Relaxed structures from a DFT study of these cases:
- a 2-atom Ni cluster on α-cristobalite SiO2(101) with 2.4 OSiMe3 and 2.4 OH per nm²
- a single Ni adatom on α-cristobalite SiO2(101) with 2.4 OSiMe3 and 2.4 OH per nm²
- a 3-atom Ni cluster on α-cristobalite SiO2(101) with 2.4 OSiMe3 and 2.4 OH per nm²
- a 4-atom Ni cluster on α-cristobalite SiO2(101) with 2.4 OSiMe3 and 2.4 OH per nm²
- a 5-atom Ni cluster on α-cristobalite SiO2(101) with 2.4 OSiMe3 and 2.4 OH per nm²
- a 6-atom Ni cluster on α-cristobalite SiO2(101) with 2.4 OSiMe3 and 2.4 OH per nm²

They can include metastable forms and reference structures, such as a clean host or a free molecule. Learned potentials proposed many of the starting structures, and made any amorphous part.

A slab (C12H48NiO64Si36), relaxed in r2SCAN+rVV10 with the first 40 atoms held:
161
Lattice="12.8567 0 0 -2.0524 12.6918 0 0 0 30.6" pbc="T T F"
H 7.08 2.814 2
H 3.353 5.987 2
H -0.375 9.16 2
H 8.755 12.333 2
H 1.73 0.184 2.474
H 10.859 3.357 2.474
H 7.132 6.53 2.474
H 3.405 9.703 2.474
O 5.86 1.102 3.332
O 2.133 4.275 3.332
O 11.262 7.448 3.332
O 7.535 10.621 3.332
Si 6.589 2.542 3.355
Si 2.862 5.715 3.355
Si -0.866 8.888 3.355
Si 8.264 12.061 3.355
Si 2.254 0.294 3.843
O 9.266 0.518 3.774
Si 11.383 3.467 3.843
O 5.539 3.691 3.774
Si 7.656 6.64 3.843
O 1.812 6.864 3.774
Si 3.929 9.813 3.843
O 10.942 10.037 3.774
O 0 2.816 3.898
O 9.129 5.989 3.898
O 5.402 9.162 3.898
O 1.675 12.335 3.898
Si 5.232 0.017 4.345
O 2.383 1.84 4.29
Si 1.505 3.19 4.345
O 11.512 5.013 4.29
Si 10.634 6.363 4.345
O 7.785 8.186 4.29
Si 6.907 9.536 4.345
O 4.058 11.358 4.29
O 7.806 2.577 4.414
O 4.078 5.75 4.414
O 0.351 8.923 4.414
O 9.48 12.096 4.414
Si 9.104 1.723 4.838
Si 5.373 4.886 4.841
Si 1.65 8.07 4.84
O 10.411 2.672 4.865
O 6.675 5.845 4.87
O 2.959 9.015 4.865
Si 10.779 11.237 4.851
O -0.773 12.19 4.864
O 5.291 0.637 5.834
O 1.529 3.817 5.843
O 10.66 6.994 5.834
O 6.94 10.138 5.855
O 8.892 1.134 6.318
O 5.146 4.234 6.3
O 1.452 7.49 6.33
O 10.585 10.648 6.339
O 9.553 5.095 7.234
O 2.149 11.406 7.239
Si 4.846 0.195 7.318
O 0.477 1.903 7.265
Si 1.117 3.383 7.346
Si 10.222 6.565 7.331
O 5.865 8.266 7.324
Si 6.529 9.745 7.368
O 11.095 0.596 7.676
O 7.356 3.69 7.675
Si 5.852 4.255 7.75
O 3.629 6.956 7.741
Si 9.603 1.198 7.764
Si 2.123 7.541 7.794
O -0.094 10.119 7.756
Si -1.602 10.693 7.812
O 3.722 1.22 7.858
O 9.142 7.609 7.919
O 0.016 4.39 7.969
O 5.42 10.764 7.953
Si 5.135 7.176 8.243
O 6.108 0.26 8.319
Si 12.563 0.904 8.282
O 9.694 2.712 8.335
O 2.402 3.43 8.322
Si 8.822 4.075 8.26
O 5.937 5.793 8.255
O 11.514 6.592 8.296
Si 1.393 10.441 8.302
O 2.201 9.041 8.396
O 7.783 9.779 8.375
O -1.528 12.209 8.377
O 8.721 0.292 8.752
Si 3.619 2.5 8.84
O 4.981 3.377 8.78
O 1.258 6.605 8.766
O 10.375 9.784 8.802
Si -0.102 5.734 8.866
Si 9.033 8.89 8.91
Si 5.32 12.103 8.862
O 8.75 4.699 9.748
O 12.5 1.518 9.781
O 5.15 7.636 9.841
O 1.412 11.087 9.789
H 12.114 2.39 9.904
H 8.083 5.389 9.937
H 1.066 11.977 9.912
H 4.798 8.493 10.111
O 3.365 1.959 10.329
O -0.309 5.379 10.421
O 8.848 8.453 10.432
O 5.148 11.743 10.419
H 0 8.476 10.488
H 7.608 2.213 10.577
H 11.174 8.162 10.922
H 5.971 1.739 11.032
Ni 6.41 6.793 11.012
H 9.903 0.867 11.299
H 3.87 4.857 11.303
C -0.655 8.098 11.278
H 6.256 9.78 11.345
C 7.011 1.741 11.362
H 0.923 3.554 11.454
H 2.294 6.735 11.463
H 7.901 11.828 11.605
Si 7.621 0.017 11.724
H 5.233 3.853 11.778
H 6.964 5.512 11.826
Si -0.14 6.378 11.757
C 9.478 0.069 11.912
Si 3.155 2.547 11.875
Si 8.061 8.103 11.863
C 4.192 4.088 12.009
H 0.792 1.91 12.081
H 8.697 5.684 12.065
H -0.554 8.78 12.127
H 7.089 2.377 12.248
C 1.348 2.846 12.167
C 6.684 9.332 12.243
C 7.77 6.217 12.284
C 1.64 6.465 12.295
H 2.001 5.532 12.723
H 3.301 0.268 12.824
H 10.636 5.537 12.814
H 5.874 8.85 12.799
H 7.07 10.146 12.864
H 9.762 0.261 12.951
H 4.16 4.528 13.009
H 9.704 9.543 13.023
H 3.68 11.732 12.977
H 4.818 1.14 13.061
C 3.735 1.242 13.062
C 11.689 5.596 13.094
H 1.742 7.243 13.057
H 1.194 3.241 13.174
H 10.193 7.854 13.191
C 9.336 8.524 13.176
C 4.714 11.991 13.213
H 12.037 4.578 13.279
H 7.576 6.176 13.361
H 5.209 11.089 13.571
H 6.752 0.019 14.035
H 11.759 6.152 14.032
H 3.426 1.499 14.079
H 8.865 8.486 14.164

A slab (C12H48NiO64Si36), relaxed in r2SCAN+rVV10 with the first 40 atoms held:
161
Lattice="12.8567 0 0 -2.0524 12.6918 0 0 0 30.6" pbc="T T F"
H 7.08 2.814 2
H 3.353 5.987 2
H -0.375 9.16 2
H 8.755 12.333 2
H 1.73 0.184 2.474
H 10.859 3.357 2.474
H 7.132 6.53 2.474
H 3.405 9.703 2.474
O 5.86 1.102 3.332
O 2.133 4.275 3.332
O 11.262 7.448 3.332
O 7.535 10.621 3.332
Si 6.589 2.542 3.355
Si 2.862 5.715 3.355
Si -0.866 8.888 3.355
Si 8.264 12.061 3.355
Si 2.254 0.294 3.843
O 9.266 0.518 3.774
Si 11.383 3.467 3.843
O 5.539 3.691 3.774
Si 7.656 6.64 3.843
O 1.812 6.864 3.774
Si 3.929 9.813 3.843
O 10.942 10.037 3.774
O 0 2.816 3.898
O 9.129 5.989 3.898
O 5.402 9.162 3.898
O 1.675 12.335 3.898
Si 5.232 0.017 4.345
O 2.383 1.84 4.29
Si 1.505 3.19 4.345
O 11.512 5.013 4.29
Si 10.634 6.363 4.345
O 7.785 8.186 4.29
Si 6.907 9.536 4.345
O 4.058 11.358 4.29
O 7.806 2.577 4.414
O 4.078 5.75 4.414
O 0.351 8.923 4.414
O 9.48 12.096 4.414
Si 9.103 1.721 4.839
Si 5.377 4.894 4.842
Si 1.649 8.069 4.837
O 10.41 2.671 4.866
O 6.683 5.845 4.865
O 2.957 9.015 4.866
Si 10.778 11.235 4.854
O -0.774 12.19 4.865
O 5.257 0.629 5.848
O 10.673 6.991 5.831
O 6.963 10.144 5.844
O 1.521 3.795 5.854
O 8.883 1.123 6.317
O 5.175 4.302 6.325
O 1.426 7.483 6.32
O 10.589 10.635 6.342
O 9.663 5.033 7.249
O 5.918 8.188 7.242
O 2.144 11.386 7.245
Si 4.853 0.17 7.346
O 0.517 1.862 7.305
Si 10.265 6.53 7.321
Si 6.539 9.677 7.328
Si 1.148 3.347 7.365
O 11.106 0.583 7.647
O 3.648 6.933 7.637
O 7.398 3.785 7.675
Si 9.598 1.138 7.762
Si 5.882 4.319 7.776
Si 2.149 7.509 7.759
O -0.095 10.089 7.769
Si -1.605 10.656 7.819
O 9.15 7.535 7.908
O 5.405 10.671 7.904
O 3.754 1.165 7.99
O 0.035 4.339 8.007
O 6.147 0.191 8.312
Si 12.562 0.868 8.294
O 2.451 3.409 8.314
Si 8.875 4.05 8.272
O 11.563 6.595 8.274
Si 5.114 7.214 8.256
O 7.797 9.733 8.335
Si 1.401 10.405 8.301
O 9.656 2.638 8.375
O 5.91 5.818 8.392
O 2.206 9.003 8.383
O -1.549 12.163 8.408
O 8.753 0.171 8.73
O 5.056 3.338 8.736
O 1.304 6.552 8.738
O 10.377 9.72 8.8
Si 5.34 11.994 8.834
Si 3.677 2.517 8.889
Si -0.074 5.714 8.851
Si 9.028 8.833 8.873
O 12.463 1.464 9.799
O 8.865 4.658 9.774
O 5.024 7.844 9.752
H 4.743 8.76 9.847
O 1.43 11.033 9.797
H 12.038 2.317 9.925
H 8.412 5.491 9.932
H 1.102 11.929 9.922
O 3.47 2.125 10.432
O -0.305 5.43 10.425
O 8.766 8.327 10.365
H 0.277 8.527 10.4
O 5.171 11.537 10.367
H 7.871 1.889 10.631
H 6.147 1.65 10.94
H 2.334 5.656 10.868
H 11.51 8.261 11.026
H 5.945 3.802 11.097
H 5.872 5.562 11.28
C -0.286 8.17 11.265
C 7.146 1.512 11.357
H 0.803 3.445 11.464
H 7.873 12.433 11.46
H 2.529 7.312 11.562
C 5.53 4.598 11.709
Ni 3.758 5.09 11.674
C 2.069 6.334 11.739
Si 0.188 6.422 11.671
H 6.345 9.541 11.706
Si 5.424 12.423 11.763
Si 3.245 3.006 11.851
H 6.016 7.847 12.043
Si 8.45 8.255 11.987
H 9.691 6.105 12.085
H -0.063 8.85 12.091
H 1.086 1.86 12.184
H 7.232 2.145 12.243
C 1.401 2.907 12.201
H 7.956 5.835 12.209
C 6.666 8.684 12.3
H 9.688 10.384 12.343
C 7.199 12.266 12.305
C 8.768 6.499 12.514
H 3.217 11.779 12.638
H 5.906 4.5 12.735
H 2.401 5.922 12.718
H 7.431 11.296 12.742
C 9.582 9.439 12.881
H 10.579 9.021 13.015
C 4.241 11.726 13.015
H 9.475 0.338 13.055
H 5.15 1.968 13.107
H 3.67 1.005 13.229
C 4.069 2.024 13.211
H 1.183 3.318 13.19
H 12.042 4.748 13.191
H 4.471 10.677 13.216
C -0.563 5.808 13.259
H 6.514 8.925 13.356
H 11.384 6.353 13.51
H 8.845 6.428 13.603
H 9.183 9.667 13.873
H 4.281 12.27 13.961
H 0.137 5.934 14.088
H 3.847 2.486 14.176

A slab (C12H48NiO64Si36), relaxed in PBEsol with the first 40 atoms held:
161
Lattice="12.8567 0 0 -2.0524 12.6918 0 0 0 30.6" pbc="T T F"
H 7.08 2.814 2
H 3.353 5.987 2
H -0.375 9.16 2
H 8.755 12.333 2
H 1.73 0.184 2.474
H 10.859 3.357 2.474
H 7.132 6.53 2.474
H 3.405 9.703 2.474
O 5.86 1.102 3.332
O 2.133 4.275 3.332
O 11.262 7.448 3.332
O 7.535 10.621 3.332
Si 6.589 2.542 3.355
Si 2.862 5.715 3.355
Si -0.866 8.888 3.355
Si 8.264 12.061 3.355
Si 2.254 0.294 3.843
O 9.266 0.518 3.774
Si 11.383 3.467 3.843
O 5.539 3.691 3.774
Si 7.656 6.64 3.843
O 1.812 6.864 3.774
Si 3.929 9.813 3.843
O 10.942 10.037 3.774
O 0 2.816 3.898
O 9.129 5.989 3.898
O 5.402 9.162 3.898
O 1.675 12.335 3.898
Si 5.232 0.017 4.345
O 2.383 1.84 4.29
Si 1.505 3.19 4.345
O 11.512 5.013 4.29
Si 10.634 6.363 4.345
O 7.785 8.186 4.29
Si 6.907 9.536 4.345
O 4.058 11.358 4.29
O 7.806 2.577 4.414
O 4.078 5.75 4.414
O 0.351 8.923 4.414
O 9.48 12.096 4.414
Si 9.106 1.722 4.85
O 10.416 2.674 4.882
Si 5.376 4.886 4.853
O 6.681 5.849 4.887
Si 1.655 8.069 4.853
O 2.965 9.02 4.881
Si 10.782 11.238 4.861
O -0.766 12.194 4.88
O 5.294 0.65 5.841
O 10.658 6.992 5.845
O 1.525 3.826 5.85
O 6.937 10.14 5.865
O 8.883 1.14 6.341
O 5.144 4.242 6.323
O 1.473 7.499 6.358
O 10.588 10.659 6.361
Si 4.874 0.227 7.349
O 0.486 1.925 7.303
O 9.544 5.127 7.301
O 2.187 11.429 7.277
Si 1.127 3.41 7.371
Si 10.23 6.593 7.361
O 5.892 8.299 7.406
Si 6.555 9.783 7.402
O 11.105 0.6 7.666
O 7.366 3.679 7.686
Si 9.618 1.224 7.783
Si 5.865 4.27 7.774
O 3.656 6.978 7.803
Si 2.144 7.568 7.831
O -0.066 10.15 7.761
Si -1.58 10.722 7.834
O 3.743 1.243 7.914
O 9.153 7.65 7.95
O 0.026 4.418 8.014
O 5.45 10.811 7.995
O 6.143 0.315 8.35
Si 12.558 0.924 8.315
O 2.424 3.472 8.341
Si 8.816 4.085 8.315
O 5.981 5.809 8.287
O 11.533 6.636 8.321
Si 5.167 7.191 8.315
Si 1.413 10.474 8.343
O 9.732 2.74 8.356
O 2.224 9.069 8.444
O 7.829 9.848 8.393
O -1.51 12.237 8.418
O 8.755 0.341 8.82
O 4.999 3.415 8.837
O 1.281 6.636 8.818
O 10.423 9.808 8.849
Si 3.631 2.537 8.893
Si -0.09 5.771 8.914
Si 9.061 8.935 8.946
Si 5.349 12.15 8.917
O 12.448 1.528 9.823
O 8.705 4.65 9.829
O 1.413 11.114 9.839
H 12.056 2.413 9.913
O 5.186 7.613 9.935
H 1.097 12.03 9.936
H 8.022 5.346 10.027
H 4.879 8.502 10.199
O 3.356 2.017 10.392
O -0.312 5.435 10.479
O 8.872 8.519 10.48
O 5.163 11.78 10.478
H 0.094 8.578 10.593
H 7.488 2.286 10.778
H 11.244 8.267 11.003
Ni 6.472 6.826 11.086
H 5.834 1.75 11.168
C -0.579 8.179 11.369
H 6.332 9.896 11.392
H 9.81 0.926 11.488
C 6.875 1.753 11.524
H 0.905 3.66 11.522
H 2.348 6.693 11.453
H 3.973 4.794 11.717
Si 7.525 0.038 11.839
Si -0.093 6.442 11.818
H 7.006 5.589 11.919
Si 8.117 8.192 11.941
H 0.648 1.963 12.001
Si 3.06 2.477 11.979
H 7.851 11.931 12.027
H 8.77 5.769 12.126
C 9.358 0.184 12.164
C 1.256 2.861 12.194
H -0.477 8.838 12.248
H 5.214 3.66 12.284
C 1.704 6.468 12.318
C 6.693 9.378 12.296
C 4.153 3.934 12.383
C 7.843 6.321 12.355
H 6.924 2.34 12.457
H 2.94 0.11 12.717
H 2.035 5.518 12.759
H 5.84 8.857 12.763
H 10.663 5.719 12.962
H 9.724 9.724 13.049
H 7.027 10.16 13.001
H 3.55 11.624 12.95
H 4.549 0.795 13.064
C 3.472 1.015 13.053
H 1.862 7.265 13.065
H 9.525 0.529 13.199
H 1.076 3.183 13.234
C 11.74 5.698 13.185
H 10.282 8.043 13.246
C 9.392 8.687 13.23
C 4.572 11.904 13.249
H 12.033 4.648 13.344
H 3.986 4.276 13.418
H 7.657 6.272 13.444
H 5.09 10.992 13.579
H 3.159 1.219 14.09
H -0.955 6.244 14.129
H 4.499 12.583 14.115
H 8.928 8.653 14.23

A slab (C12H48NiO64Si36), relaxed in rev-vdW-DF2 with the first 40 atoms held:
161
Lattice="12.8567 0 0 -2.0524 12.6918 0 0 0 30.6" pbc="T T F"
H 7.08 2.814 2
H 3.353 5.987 2
H -0.375 9.16 2
H 8.755 12.333 2
H 1.73 0.184 2.474
H 10.859 3.357 2.474
H 7.132 6.53 2.474
H 3.405 9.703 2.474
O 5.86 1.102 3.332
O 2.133 4.275 3.332
O 11.262 7.448 3.332
O 7.535 10.621 3.332
Si 6.589 2.542 3.355
Si 2.862 5.715 3.355
Si -0.866 8.888 3.355
Si 8.264 12.061 3.355
Si 2.254 0.294 3.843
O 9.266 0.518 3.774
Si 11.383 3.467 3.843
O 5.539 3.691 3.774
Si 7.656 6.64 3.843
O 1.812 6.864 3.774
Si 3.929 9.813 3.843
O 10.942 10.037 3.774
O 0 2.816 3.898
O 9.129 5.989 3.898
O 5.402 9.162 3.898
O 1.675 12.335 3.898
Si 5.232 0.017 4.345
O 2.383 1.84 4.29
Si 1.505 3.19 4.345
O 11.512 5.013 4.29
Si 10.634 6.363 4.345
O 7.785 8.186 4.29
Si 6.907 9.536 4.345
O 4.058 11.358 4.29
O 7.806 2.577 4.414
O 4.078 5.75 4.414
O 0.351 8.923 4.414
O 9.48 12.096 4.414
Si 9.105 1.719 4.855
O 10.418 2.673 4.892
Si 5.374 4.881 4.86
O 6.682 5.847 4.897
Si 1.651 8.066 4.858
O 2.967 9.017 4.892
Si 10.78 11.233 4.87
O -0.765 12.193 4.89
O 5.295 0.649 5.843
O 10.66 7.001 5.844
O 1.523 3.829 5.853
O 6.938 10.142 5.868
O 8.876 1.116 6.339
O 5.144 4.211 6.322
O 1.442 7.476 6.354
O 10.587 10.628 6.365
Si 4.834 0.225 7.339
O 0.451 1.922 7.292
O 9.521 5.117 7.27
O 2.139 11.424 7.272
Si 1.092 3.411 7.367
Si 10.199 6.594 7.352
O 5.842 8.289 7.378
Si 6.511 9.776 7.395
O 11.093 0.543 7.686
O 7.36 3.634 7.723
Si 9.609 1.19 7.786
Si 5.858 4.241 7.781
O 3.631 6.899 7.765
Si 2.131 7.532 7.822
O -0.082 10.079 7.805
Si -1.59 10.686 7.847
O 3.692 1.257 7.858
O 9.106 7.653 7.916
O -0.023 4.425 7.986
O 5.391 10.812 7.956
Si 12.557 0.894 8.31
O 9.753 2.718 8.34
Si 8.829 4.063 8.303
O 5.994 5.795 8.258
O 11.485 6.642 8.342
Si 5.138 7.158 8.283
Si 1.412 10.436 8.348
O 6.087 0.316 8.367
O 2.373 3.476 8.368
O 2.26 9.043 8.417
O 7.762 9.835 8.424
O -1.484 12.217 8.397
O 8.713 0.33 8.818
O 4.963 3.403 8.841
O 1.248 6.631 8.825
Si 3.589 2.522 8.879
Si -0.129 5.764 8.912
Si 9.01 8.917 8.947
O 10.368 9.808 8.864
Si 5.301 12.137 8.907
O 12.461 1.49 9.826
O 8.758 4.653 9.818
H 12.022 2.349 9.945
O 5.129 7.576 9.905
O 1.435 11.065 9.855
H 8.068 5.332 10.024
H 1.086 11.964 9.986
H 4.728 8.42 10.188
O 3.321 1.944 10.364
O -0.34 5.408 10.477
O 8.819 8.441 10.467
O 5.128 11.748 10.468
H 0.025 8.542 10.558
H 7.508 2.258 10.694
H 11.177 8.232 10.957
H 5.859 1.718 11.092
Ni 6.389 6.755 11.107
C -0.654 8.159 11.335
H 9.817 0.949 11.404
H 3.82 4.836 11.429
H 6.219 9.77 11.36
C 6.896 1.746 11.452
H 0.838 3.558 11.468
H 2.299 6.721 11.499
Si 7.549 0.029 11.802
Si -0.154 6.426 11.817
H 7.897 11.923 11.82
Si 3.062 2.512 11.93
H 5.17 3.813 11.944
Si 8.068 8.145 11.942
C 9.406 0.158 12.049
H 6.956 5.543 11.966
H 0.673 1.902 12.094
C 4.114 4.045 12.135
C 1.246 2.835 12.187
H 8.716 5.723 12.163
H -0.562 8.835 12.2
C 6.646 9.341 12.278
H 6.928 2.364 12.365
C 7.794 6.277 12.389
C 1.636 6.51 12.353
H 3.137 0.193 12.831
H 1.984 5.593 12.842
H 5.836 8.845 12.836
H 10.611 5.593 12.896
H 7.009 10.178 12.895
H 9.697 9.691 13.016
H 3.588 11.677 12.992
H 9.627 0.428 13.095
C 3.576 1.163 13.113
H 1.75 7.338 13.072
H 4.663 1.046 13.171
H 1.09 3.234 13.202
H 4.034 4.463 13.15
C 11.671 5.661 13.174
C 9.342 8.669 13.231
H 10.217 8.012 13.295
C 4.618 11.951 13.265
H 12.024 4.641 13.388
H 7.613 6.238 13.478
H 5.121 11.044 13.62
H 3.209 1.405 14.123
H 11.744 6.246 14.104
H 4.568 12.659 14.106
H 8.859 8.687 14.223

A slab (C12H48Ni2O64Si36, net moment 2 μB), relaxed in r2SCAN+rVV10 with the first 40 atoms held:
162
Lattice="12.8567 0 0 -2.0524 12.6918 0 0 0 30.6" pbc="T T F"
H 7.08 2.814 2
H 3.353 5.987 2
H -0.375 9.16 2
H 8.755 12.333 2
H 1.73 0.184 2.474
H 10.859 3.357 2.474
H 7.132 6.53 2.474
H 3.405 9.703 2.474
O 5.86 1.102 3.332
O 2.133 4.275 3.332
O 11.262 7.448 3.332
O 7.535 10.621 3.332
Si 6.589 2.542 3.355
Si 2.862 5.715 3.355
Si -0.866 8.888 3.355
Si 8.264 12.061 3.355
Si 2.254 0.294 3.843
O 9.266 0.518 3.774
Si 11.383 3.467 3.843
O 5.539 3.691 3.774
Si 7.656 6.64 3.843
O 1.812 6.864 3.774
Si 3.929 9.813 3.843
O 10.942 10.037 3.774
O 0 2.816 3.898
O 9.129 5.989 3.898
O 5.402 9.162 3.898
O 1.675 12.335 3.898
Si 5.232 0.017 4.345
O 2.383 1.84 4.29
Si 1.505 3.19 4.345
O 11.512 5.013 4.29
Si 10.634 6.363 4.345
O 7.785 8.186 4.29
Si 6.907 9.536 4.345
O 4.058 11.358 4.29
O 7.806 2.577 4.414
O 4.078 5.75 4.414
O 0.351 8.923 4.414
O 9.48 12.096 4.414
Si 9.106 1.724 4.834
Si 5.377 4.893 4.848
Si 1.649 8.069 4.838
Si 10.779 11.23 4.846
O 10.411 2.674 4.865
O 6.682 5.846 4.864
O 2.957 9.016 4.864
O -0.781 12.196 4.866
O 5.256 0.643 5.832
O 1.517 3.814 5.843
O 10.675 7.003 5.827
O 6.931 10.154 5.846
O 8.91 1.131 6.316
O 5.189 4.311 6.341
O 1.433 7.477 6.319
O 10.597 10.569 6.305
Si 4.76 0.278 7.328
O 9.526 5.153 7.252
Si 10.183 6.629 7.315
O 5.759 8.322 7.284
Si 6.444 9.784 7.343
O 2.009 11.517 7.278
O 0.345 2.047 7.362
Si 1.068 3.493 7.359
O 3.584 6.918 7.738
O 11.051 0.595 7.792
Si 9.565 1.223 7.783
O 3.696 1.384 7.82
O 7.336 3.792 7.813
Si 5.835 4.386 7.822
Si 2.121 7.598 7.772
O 9.074 7.686 7.818
O -0.123 10.046 7.837
Si -1.611 10.663 7.785
O 0.003 4.581 7.901
O 5.363 10.855 7.885
O -1.488 12.234 8.155
O 6.026 0.323 8.326
Si 12.56 0.883 8.262
O 9.693 2.748 8.304
Si 8.844 4.122 8.296
O 11.429 6.711 8.338
Si 5.058 7.276 8.298
O 2.283 9.125 8.266
Si 1.367 10.469 8.338
O 2.329 3.533 8.358
O 5.926 5.915 8.357
O 7.68 9.814 8.383
O 8.633 0.371 8.766
O 4.92 3.52 8.822
O 1.183 6.798 8.808
O 10.285 9.839 8.786
Si 5.241 12.159 8.839
Si 3.575 2.62 8.852
Si -0.142 5.879 8.852
Si 8.947 8.929 8.853
O 8.919 4.698 9.809
O 5.017 7.855 9.814
O 1.42 11.07 9.827
O 12.645 1.28 9.865
H 8.379 5.461 10.034
H 4.6 8.71 9.961
H 12.238 2.095 10.18
O 3.312 2.092 10.341
O 8.756 8.362 10.341
H 0.575 11.297 10.31
O -0.344 5.468 10.399
O 5.076 11.755 10.384
H 7.452 2.217 10.594
H -0.059 8.566 10.654
H 5.81 1.725 11.01
H 11.059 8.201 10.963
H 6.377 9.903 11.09
Ni -1.47 12.489 11.146
H 6.71 6.173 11.155
H 3.774 4.989 11.321
Ni -1.211 10.404 11.324
H 9.724 0.921 11.354
C 6.842 1.735 11.362
H 0.808 3.529 11.438
C -0.783 8.155 11.374
Si 7.466 0.014 11.719
H 2.136 6.893 11.651
H 5.156 4.016 11.813
Si -0.272 6.388 11.78
Si 8.015 8.178 11.817
H 7.803 11.906 11.754
Si 3.117 2.654 11.89
C 9.313 0.132 11.988
C 4.107 4.227 12.031
H 8.175 5.672 12.045
C 7.392 6.428 11.972
C 6.593 9.354 12.004
H 0.797 1.937 12.25
C 1.294 2.916 12.2
H 6.895 2.362 12.257
H -0.712 8.716 12.329
H 5.684 8.821 12.293
C 1.463 6.515 12.424
H 10.426 5.518 12.594
H 3.253 0.39 12.817
H 1.856 5.564 12.778
H 6.821 10.082 12.782
H 6.8 6.358 12.89
H 3.466 11.756 12.877
H 9.54 0.393 13.026
H 4.053 4.66 13.034
C 11.444 5.561 12.987
H 9.674 9.558 13.019
H 4.762 1.265 13.135
C 3.679 1.36 13.09
C 4.509 11.931 13.147
H 1.138 3.388 13.174
H 11.774 4.532 13.153
H 10.056 7.842 13.239
C 9.242 8.56 13.163
H 1.49 7.222 13.259
H 4.943 10.974 13.434
H 11.422 6.065 13.955
H 4.524 12.583 14.024
H 3.32 1.605 14.093
H 8.716 8.566 14.123

A slab (C12H48Ni2O64Si36, net moment 2 μB), relaxed in r2SCAN+rVV10 with the first 40 atoms held:
162
Lattice="12.8567 0 0 -2.0524 12.6918 0 0 0 30.6" pbc="T T F"
H 7.08 2.814 2
H 3.353 5.987 2
H -0.375 9.16 2
H 8.755 12.333 2
H 1.73 0.184 2.474
H 10.859 3.357 2.474
H 7.132 6.53 2.474
H 3.405 9.703 2.474
O 5.86 1.102 3.332
O 2.133 4.275 3.332
O 11.262 7.448 3.332
O 7.535 10.621 3.332
Si 6.589 2.542 3.355
Si 2.862 5.715 3.355
Si -0.866 8.888 3.355
Si 8.264 12.061 3.355
Si 2.254 0.294 3.843
O 9.266 0.518 3.774
Si 11.383 3.467 3.843
O 5.539 3.691 3.774
Si 7.656 6.64 3.843
O 1.812 6.864 3.774
Si 3.929 9.813 3.843
O 10.942 10.037 3.774
O 0 2.816 3.898
O 9.129 5.989 3.898
O 5.402 9.162 3.898
O 1.675 12.335 3.898
Si 5.232 0.017 4.345
O 2.383 1.84 4.29
Si 1.505 3.19 4.345
O 11.512 5.013 4.29
Si 10.634 6.363 4.345
O 7.785 8.186 4.29
Si 6.907 9.536 4.345
O 4.058 11.358 4.29
O 7.806 2.577 4.414
O 4.078 5.75 4.414
O 0.351 8.923 4.414
O 9.48 12.096 4.414
Si 9.101 1.724 4.834
Si 5.375 4.891 4.847
Si 1.65 8.065 4.841
O 10.41 2.668 4.866
O 6.681 5.843 4.864
O 2.952 9.021 4.864
Si 10.782 11.237 4.857
O -0.774 12.194 4.863
O 5.281 0.683 5.81
O 1.538 3.8 5.846
O 10.679 6.979 5.837
O 6.908 10.135 5.858
O 8.848 1.135 6.31
O 5.161 4.291 6.328
O 1.446 7.456 6.316
O 10.623 10.665 6.362
O 1.95 11.529 7.138
O 9.444 5.157 7.249
Si 4.72 0.284 7.258
O 0.302 1.996 7.276
Si 1.023 3.444 7.333
Si 10.152 6.612 7.317
O 5.729 8.293 7.294
Si 6.413 9.751 7.353
O 10.976 0.576 7.746
Si 9.501 1.217 7.776
O 3.634 1.361 7.755
O 7.278 3.743 7.826
Si 5.789 4.369 7.814
O -0.041 4.547 7.838
Si 2.081 7.578 7.796
O 9.078 7.718 7.786
O 3.552 6.931 7.85
Si -1.682 10.766 7.883
O 5.321 10.831 7.886
O -0.172 10.198 8.005
O 2.198 9.134 8.225
O 5.934 0.281 8.316
Si 12.441 0.973 8.308
O 9.637 2.739 8.311
Si 8.781 4.113 8.295
O 5.904 5.89 8.337
Si 1.383 10.512 8.263
O 2.245 3.465 8.391
O 11.373 6.64 8.369
Si 5.05 7.272 8.363
O 7.642 9.802 8.401
O -1.619 12.298 8.403
O 8.546 0.369 8.759
Si 3.523 2.574 8.821
O 4.849 3.498 8.797
Si -0.179 5.809 8.842
O 1.117 6.771 8.795
O 10.227 9.878 8.835
Si 5.17 12.142 8.81
Si 8.921 8.921 8.86
O 1.712 11.19 9.733
O 12.371 1.606 9.796
O 8.856 4.692 9.807
H 12.041 2.504 9.902
O 5.143 7.851 9.854
H 1.369 12.073 9.93
H 8.334 5.471 10.025
O 3.328 1.928 10.283
O 8.741 8.297 10.323
H 4.412 8.353 10.323
H 7.457 2.273 10.446
O -0.338 5.291 10.356
O 4.931 11.796 10.392
H 0.044 8.314 10.8
H 11.142 8.091 10.864
Ni 3.348 10.401 10.9
H 5.853 1.8 10.996
H 6.302 9.783 11.041
H 7.823 12.078 11.036
H 6.59 6.221 11.078
H 9.788 1.127 11.255
C 6.907 1.818 11.272
H 3.583 4.843 11.274
C -0.783 7.923 11.403
H 0.788 3.351 11.525
Si 7.566 0.117 11.647
C 9.435 0.173 11.65
Si 3.087 2.48 11.844
H 5.038 3.993 11.785
Si -0.44 6.138 11.794
Si 7.992 8.148 11.8
C 7.225 6.453 11.935
Ni 2.839 8.618 11.92
H 0.779 1.648 11.978
C 3.973 4.113 11.989
H 1.994 6.446 12.015
C 6.736 9.489 11.995
H 7.025 2.477 12.137
H 7.955 5.656 12.086
C 1.265 2.607 12.165
H 10.17 5.22 12.224
H -0.808 8.518 12.319
H 7.2 10.36 12.457
H 5.903 9.164 12.623
H 9.829 0.064 12.664
H 3.535 0.19 12.682
C 1.193 6.117 12.693
C 11.119 5.224 12.762
H 6.565 6.448 12.809
H 11.436 4.183 12.871
C 3.793 1.206 12.999
H 3.867 4.546 12.987
H 4.877 1.267 13.074
H 1.476 5.146 13.096
H 9.758 9.331 13.06
H 1.083 2.882 13.208
H 9.984 7.586 13.217
C 9.239 8.376 13.164
H 3.789 11.846 13.166
C 4.839 12.136 13.242
H 1.146 6.828 13.525
H 5.393 11.258 13.569
H 10.957 5.628 13.762
H 6.978 0.211 14.018
H 3.384 1.343 14.004
H 8.701 8.395 14.117
